First-principles data

Q: What does DFT (r2SCAN) give for a Zn atom (bonded to 4 O; 3.62 Å from the defect) at interstitial H (charge -1; as a hydroxyl; nearest metals Ga at 2.2 Å, Zn at 2.3 Å, Ga at 2.7 Å, Ga at 2.7 Å and In at 3.0 Å) in amorphous InGaZnO4 (remark: not checked against measurements; a learned potential made the glass; metals trap two of the electrons, and in HSE06 such forms are almost never as stable as charge +1; without the cell's charged background, about 0.2 eV higher per unit of positive charge; with the core hole its sign may differ)?
A: The initial-state Zn 1s core-level binding energy shift relative to the Zn average in the defect-free film is -0.33 eV and the initial-state Zn 1s core-level binding energy shift relative to the same atom in the defect-free structure is -0.01 eV.